Simulation summary

(10-10) hexagonal Mn3N surface [No. 182] by r2SCAN meta-GGA → surface energy γ 1.48 J m-2
(112) Nb5SiB2 T2 phase surface by r2SCAN meta-GGA → surface energy γ 3.05 J m-2
TaIr2Zn [I4/mmm], (112) surface by r2SCAN meta-GGA → surface energy γ 2.29 J m-2
(103) tetragonal CuMgInTe3 surface [No. 81] by r2SCAN meta-GGA (remark: may be polar) → surface energy γ 0.40 J m-2
(10-1) triclinic Cu19Sn16 surface [No. 1] by r2SCAN meta-GGA → surface energy γ 0.90 J m-2
(100) half-Heusler TiFeSb surface by r2SCAN meta-GGA → surface energy γ 1.60 J m-2
AgPbBr3 [Cmcm], (132) surface by r²SCAN+rVV10 → surface energy γ 0.32 J m-2
(100) orthorhombic ErAsSe surface [No. 62] by r²SCAN+rVV10 → surface energy γ 0.59 J m-2